Simulation summary

Within r2SCAN on r2SCAN+rVV10 geometries, a surface Cu atom (bonded to 9 Cu, and to Cl of the adsorbate; level with the adsorbate-free surface's top heavy atom; one of 4 alike) beside intact adsorbed WCl5 on bare (111)-oriented copper surface (coverage 1.14 per nm²) (remark: may be in another magnetic state) is found to have an atoms-in-molecules (AIM) charge on Cu in the ground state of 0.11 e and a Q<sub>Bader</sub> of Cu (final state, incl. core-hole charge) of 0.61 e.